Calculated properties

According to WC, ordered ZnTe$_{0.5}$Se$_{0.5}$ (space group Pmc2$_{1}$, #26) has a ΔH$_{f}$ of -0.52 eV/atom.
According to r2SCAN, the Pd-Au-Ag-Cu compound PdAuAgCu (space group P4mm, #99) has an a of 2.897 Å, a c-axis length of 7.294 Å, a calculated density of 12.88 g cm⁻³, an average nearest-neighbor distance ⟨d$_{NN}$⟩ of 2.664 Å and a separation of the closest pair of atoms of 2.584 Å.